1. amorphous In-Zn-O with In:Zn = 1:1, In atom (bonded to 6 O; 3.66 Å from the defect) at an O vacancy holding one H (charge -1; as H on metal; the missing O was bonded to 1 In and 2 Zn; nearest metals Zn at 1.7 Å, In at 1.9 Å, Zn at 2.0 Å, Zn at 3.1 Å and Zn at 3.4 Å): LAK on r2SCAN geometries (remark: such values missed their lab check, which had only other elements; a learned potential made the glass; it may ionize in a larger cell; metals trap two of the electrons, and in HSE06 such forms are almost never as stable as charge +1) ¹¹⁵In nuclear quadrupole coupling constant (C_Q) -215 MHz